First-principles data

LAK on r²SCAN geometries run on amorphous InGaZnO_x (In/Ga/Zn molar ratio 5/1/6), In atom (bonded to 6 O; 2.70 Å from the defect) at an O vacancy holding two H (charge +2; as one H on metal and a hydroxyl; the missing O was bonded to 4 Zn; nearest metals Zn at 1.9 Å, Zn at 1.9 Å, Zn at 2.0 Å, Zn at 2.0 Å and Ga at 3.6 Å) (remark: such values missed their lab check, which had only other elements; a learned potential made the glass) finished: quadrupole coupling C_Q of ¹¹⁵In = 159 MHz
r²SCAN run on a-In-Ga-O (cation ratio In:Ga = 2:1), In atom (bonded to 5 O; 3.71 Å from the defect) at interstitial H (charge -1; as H on metal; nearest metals In at 1.9 Å, In at 1.9 Å, Ga at 2.3 Å, In at 3.2 Å and Ga at 3.3 Å) (remark: such values missed their lab check, which had only other elements; a learned potential made the glass; usually not the lowest form at this charge) finished: quadrupole coupling C_Q of ¹¹⁵In = -150 MHz, field-gradient asymmetry η = 0.36
LAK on r²SCAN geometries run on a-In-Zn-O (cation ratio In:Zn = 5:1), In atom (bonded to 5 O and 1 H; to 6 O without the defect; 2.40 Å from the defect) at interstitial H (charge -1; as H on metal; nearest metals In at 1.8 Å, In at 2.3 Å, In at 2.4 Å, In at 3.6 Å and In at 3.7 Å) (remark: such values missed their lab check, which had only other elements; a learned potential made the glass; usually not the lowest form at this charge; includes a lasting rearrangement of the glass) finished: quadrupole coupling C_Q of ¹¹⁵In = -309 MHz
HSE06 on r²SCAN geometries run on amorphous InGaZnO_x (In/Ga/Zn molar ratio 4/1/1), In atom (bonded to 6 O; 2.68 Å from the defect) at interstitial H (charge +1; as a hydroxyl; nearest metals In at 2.5 Å, In at 2.6 Å, In at 2.6 Å, In at 2.7 Å and Ga at 2.8 Å) (remark: such values missed their lab check, which had only other elements; a learned potential made the glass) finished: quadrupole coupling C_Q of ¹¹⁵In = -112 MHz
LAK on r²SCAN geometries run on amorphous In-Ga-Zn oxide (In:Ga:Zn = 3:1:1), In atom (bonded to 5 O; 2.65 Å from the defect) at an O vacancy (charge 0; the missing O was bonded to 3 In and 1 Zn; nearest metals In at 2.0 Å, In at 2.1 Å, Zn at 2.5 Å, In at 2.7 Å and Zn at 2.9 Å) (remark: such values missed their lab check, which had only other elements; a learned potential made the glass; it may ionize in a larger cell) finished: quadrupole coupling C_Q of ¹¹⁵In = -284 MHz
HSE06 on r²SCAN geometries run on amorphous InGaZnO_x (In/Ga/Zn molar ratio 1/2/1), In atom (bonded to 4 O; to 5 O without the defect; 2.91 Å from the defect) at an O vacancy holding one H (charge +1; as H on metal; the missing O was bonded to 1 In, 1 Ga and 1 Zn; nearest metals Zn at 2.0 Å, Ga at 2.0 Å, In at 2.9 Å, Ga at 3.1 Å and Ga at 3.2 Å) (remark: such values missed their lab check, which had only other elements; a learned potential made the glass; the sign means little, as η is near 1) finished: quadrupole coupling C_Q of ¹¹⁵In = 195 MHz
HSE06 on r²SCAN geometries run on a-In-Ga-O (cation ratio In:Ga = 1:2), In atom (bonded to 6 O; 3.96 Å from the defect) at an O vacancy holding one H (charge +1; as H on metal; the missing O was bonded to 3 Ga; nearest metals Ga at 1.9 Å, Ga at 2.3 Å, Ga at 2.7 Å, Ga at 2.9 Å and Ga at 2.9 Å) (remark: such values missed their lab check, which had only other elements; a learned potential made the glass) finished: quadrupole coupling C_Q of ¹¹⁵In = 160 MHz
r²SCAN run on amorphous In-Ga-Zn oxide (In:Ga:Zn = 2:1:2), In atom (bonded to 5 O; 2.54 Å from the defect) at interstitial H (charge +1; as a hydroxyl; nearest metals Zn at 2.4 Å, Zn at 2.4 Å, In at 2.5 Å, In at 2.6 Å and Ga at 2.7 Å) (remark: such values missed their lab check, which had only other elements; a learned potential made the glass) finished: quadrupole coupling C_Q of ¹¹⁵In = 215 MHz, field-gradient asymmetry η = 0.55
LAK on r²SCAN geometries run on a-In-Zn-O (cation ratio In:Zn = 2:1), In atom (bonded to 5 O; 3.75 Å from the defect) at an O vacancy holding two H (charge +2; as one H on metal and a hydroxyl; the missing O was bonded to 3 In and 1 Zn; nearest metals In at 2.1 Å, In at 2.1 Å, In at 2.6 Å, Zn at 2.9 Å and In at 3.2 Å) (remark: such values missed their lab check, which had only other elements; a learned potential made the glass) finished: quadrupole coupling C_Q of ¹¹⁵In = -105 MHz
LAK on r²SCAN geometries run on amorphous InGaZnO_x (In/Ga/Zn molar ratio 2/2/1), In atom (bonded to 6 O; 3.90 Å from the defect) at interstitial H (charge +1; as a hydroxyl; nearest metals In at 2.7 Å, Zn at 2.9 Å, In at 3.0 Å, Zn at 3.0 Å and In at 3.0 Å) (remark: such values missed their lab check, which had only other elements; a learned potential made the glass; includes a lasting rearrangement of the glass; the sign means little, as η is near 1) finished: quadrupole coupling C_Q of ¹¹⁵In = 210 MHz
HSE06 on r²SCAN geometries run on a-InGaZnO4 (low density, 5.24 g/cc), In atom (with a share of the trapped electrons; neighbours O at 2.16, 2.29, 2.30 and 2.50 Å; nearest metal In at 2.84 Å; 1.77 Å from the defect) at an O vacancy holding one H (charge -1; as H on metal; the missing O was bonded to 2 In and 1 Zn; nearest metals In at 1.5 Å, In at 1.8 Å, Zn at 2.1 Å, Ga at 3.3 Å and Zn at 3.5 Å) (remark: such values missed their lab check, which had only other elements; a learned potential made the glass; it may ionize in a larger cell; metals trap two of the electrons, and in HSE06 such forms are almost never as stable as charge +1) finished: quadrupole coupling C_Q of ¹¹⁵In = -396 MHz, field-gradient asymmetry η = 0.69
HSE06 on r²SCAN geometries run on a-In-Zn-O (cation ratio In:Zn = 1:2), In atom (with a share of the trapped electrons; neighbours O at 2.11, 2.17, 2.20 and 2.20 Å; nearest metal Zn at 3.02 Å; 2.08 Å from the defect) at an O vacancy (charge 0; the missing O was bonded to 2 In and 2 Zn; nearest metals Zn at 1.7 Å, In at 2.1 Å, In at 2.1 Å, Zn at 2.7 Å and Zn at 3.3 Å) (remark: such values missed their lab check, which had only other elements; a learned potential made the glass; it may ionize in a larger cell) finished: quadrupole coupling C_Q of ¹¹⁵In = 239 MHz, field-gradient asymmetry η = 0.73
HSE06 on r²SCAN geometries run on a-In-Ga-O (cation ratio In:Ga = 3:1), In atom (bonded to 6 O; 2.80 Å from the defect) at interstitial H (charge -1; as a hydroxyl; nearest metals Ga at 2.3 Å, Ga at 2.4 Å, In at 2.8 Å, In at 3.0 Å and In at 3.1 Å) (remark: such values missed their lab check, which had only other elements; a learned potential made the glass; it may ionize in a larger cell; metals trap two of the electrons, and in HSE06 such forms are almost never as stable as charge +1) finished: quadrupole coupling C_Q of ¹¹⁵In = -171 MHz
r²SCAN run on amorphous InGaZnO_x (In/Ga/Zn molar ratio 4/2/3), In atom (bonded to 5 O; 2.60 Å from the defect) at an O vacancy holding two H (charge 0; as two H on metals; the missing O was bonded to 1 In, 1 Ga and 2 Zn; nearest metals Ga at 1.6 Å, Zn at 1.9 Å, In at 2.5 Å, Zn at 2.7 Å and Zn at 3.4 Å) (remark: such values missed their lab check, which had only other elements; a learned potential made the glass) finished: quadrupole coupling C_Q of ¹¹⁵In = 157 MHz, field-gradient asymmetry η = 0.18
HSE06 on r²SCAN geometries run on amorphous In-Ga oxide (In:Ga = 1:1), In atom (bonded to 6 O at 2.09 to 2.28 Å), defect-free, quenched sample 5 (remark: such values missed their lab check, which had only other elements; a learned potential made the glass) finished: quadrupole coupling C_Q of ¹¹⁵In = -127 MHz
r²SCAN run on amorphous InGaZnO_x (In/Ga/Zn molar ratio 2/1/3), In atom (bonded to 5 O; to 6 O without the defect; 2.62 Å from the defect) at an O vacancy (charge 0; the missing O was bonded to 3 In; nearest metals In at 1.9 Å, In at 2.0 Å, In at 2.6 Å, Ga at 2.7 Å and Ga at 3.2 Å) (remark: such values missed their lab check, which had only other elements; a learned potential made the glass) finished: quadrupole coupling C_Q of ¹¹⁵In = 262 MHz, field-gradient asymmetry η = 0.57
r²SCAN run on amorphous InGaZnO_x (In/Ga/Zn molar ratio 1/4/1), In atom (bonded to 4 O; 3.16 Å from the defect) at interstitial H (charge +1; as a hydroxyl; nearest metals Ga at 2.4 Å, Ga at 2.4 Å, Ga at 2.8 Å, Zn at 3.0 Å and Ga at 3.1 Å) (remark: such values missed their lab check, which had only other elements; a learned potential made the glass) finished: quadrupole coupling C_Q of ¹¹⁵In = 236 MHz, field-gradient asymmetry η = 0.61
r²SCAN run on a-In-Ga-O (cation ratio In:Ga = 1:5), In atom (bonded to 6 O; 3.62 Å from the defect) at interstitial H (charge -1; as H on metal; nearest metals Ga at 1.6 Å, In at 2.0 Å, In at 3.3 Å, Ga at 3.4 Å and Ga at 3.5 Å) (remark: such values missed their lab check, which had only other elements; a learned potential made the glass; usually not the lowest form at this charge) finished: quadrupole coupling C_Q of ¹¹⁵In = 121 MHz, field-gradient asymmetry η = 0.25
LAK on r²SCAN geometries run on a-In-Zn-O (cation ratio In:Zn = 1:3), In atom (with a share of the trapped electrons; neighbours O at 2.14, 2.19 and 2.22 Å; nearest metal In at 2.86 Å; 1.79 Å from the defect) at an O vacancy (charge 0; the missing O was bonded to 3 In and 1 Zn; nearest metals In at 1.8 Å, In at 2.0 Å, Zn at 2.5 Å, In at 2.7 Å and In at 3.5 Å) (remark: such values missed their lab check, which had only other elements; a learned potential made the glass; it may ionize in a larger cell) finished: quadrupole coupling C_Q of ¹¹⁵In = -298 MHz, field-gradient asymmetry η = 0.60
HSE06 on r²SCAN geometries run on amorphous In-Ga-Zn oxide (In:Ga:Zn = 1:3:6), In atom (bonded to 6 O at 2.07 to 2.36 Å), defect-free, quenched sample 7 (remark: such values missed their lab check, which had only other elements; a learned potential made the glass; the sign means little, as η is near 1) finished: quadrupole coupling C_Q of ¹¹⁵In = 248 MHz
r²SCAN run on amorphous In2O3, In atom (bonded to 5 O at 2.08 to 2.14 Å), defect-free, quenched sample 7 (remark: such values missed their lab check, which had only other elements; a learned potential made the glass) finished: quadrupole coupling C_Q of ¹¹⁵In = 217 MHz, field-gradient asymmetry η = 0.47
HSE06 on r²SCAN geometries run on amorphous InGaZnO_x (In/Ga/Zn molar ratio 2/3/1), In atom (bonded to 6 O at 2.10 to 2.47 Å), defect-free, quenched sample 8 (remark: such values missed their lab check, which had only other elements; a learned potential made the glass) finished: quadrupole coupling C_Q of ¹¹⁵In = 237 MHz
HSE06 on r²SCAN geometries run on amorphous In-Ga-Zn oxide (In:Ga:Zn = 3:2:1), In atom (bonded to 5 O; to 6 O without the defect; 2.40 Å from the defect) at an O vacancy holding one H (charge -1; as H on metal; the missing O was bonded to 1 In, 1 Ga and 2 Zn; nearest metals Ga at 1.8 Å, Zn at 2.1 Å, In at 2.4 Å, Zn at 2.7 Å and Ga at 3.2 Å) (remark: such values missed their lab check, which had only other elements; a learned potential made the glass; it may ionize in a larger cell; metals trap two of the electrons, and in HSE06 such forms are almost never as stable as charge +1) finished: quadrupole coupling C_Q of ¹¹⁵In = -218 MHz
LAK on r²SCAN geometries run on amorphous InGaZnO_x (In/Ga/Zn molar ratio 1/1/4), In atom (bonded to 5 O; 3.97 Å from the defect) at an O vacancy (charge 0; the missing O was bonded to 1 In, 1 Ga and 2 Zn; nearest metals Ga at 1.6 Å, Zn at 1.7 Å, In at 2.1 Å, Zn at 2.6 Å and Ga at 3.3 Å) (remark: such values missed their lab check, which had only other elements; a learned potential made the glass) finished: quadrupole coupling C_Q of ¹¹⁵In = 66 MHz
r²SCAN run on amorphous In-Ga-Zn oxide (In:Ga:Zn = 10:1:1), In atom (neighbours O at 2.05, 2.06, 2.13, 2.24 and 2.25 Å; nearest metal In at 3.10 Å; 3.58 Å from the defect) at an O vacancy (charge +2; the missing O was bonded to 2 In and 1 Ga; nearest metals Ga at 1.3 Å, In at 2.4 Å, In at 2.5 Å, Zn at 2.9 Å and In at 3.3 Å) (remark: such values missed their lab check, which had only other elements; a learned potential made the glass; includes a lasting rearrangement of the glass) finished: quadrupole coupling C_Q of ¹¹⁵In = 282 MHz, field-gradient asymmetry η = 0.32
HSE06 on r²SCAN geometries run on amorphous InGaZnO_x (In/Ga/Zn molar ratio 5/1/3), In atom (bonded to 7 O; 3.81 Å from the defect) at an O vacancy holding one H (charge -1; as H on metal; the missing O was bonded to 4 In; nearest metals In at 1.8 Å, In at 1.9 Å, In at 2.1 Å, In at 2.8 Å and Ga at 3.7 Å) (remark: such values missed their lab check, which had only other elements; a learned potential made the glass; it may ionize in a larger cell; metals trap two of the electrons, and in HSE06 such forms are almost never as stable as charge +1) finished: quadrupole coupling C_Q of ¹¹⁵In = -236 MHz
HSE06 on r²SCAN geometries run on a-In-Zn-O (cation ratio In:Zn = 1:1), In atom (bonded to 6 O; 3.60 Å from the defect) at an O vacancy holding one H (charge +1; as H on metal; the missing O was bonded to 3 In and 1 Zn; nearest metals Zn at 1.8 Å, In at 2.2 Å, In at 2.3 Å, In at 2.8 Å and In at 2.9 Å) (remark: such values missed their lab check, which had only other elements; a learned potential made the glass) finished: quadrupole coupling C_Q of ¹¹⁵In = 245 MHz
r²SCAN run on amorphous In-Ga-Zn oxide (In:Ga:Zn = 1:3:2), In atom (bonded to 5 O at 2.04 to 2.17 Å), defect-free, quenched sample 6 (remark: such values missed their lab check, which had only other elements; a learned potential made the glass) finished: quadrupole coupling C_Q of ¹¹⁵In = 284 MHz, field-gradient asymmetry η = 0.44